Simulation summary

rVV10 run on Ca2PbI6 in C2/m finished: formation energy per atom = -1.66 eV/atom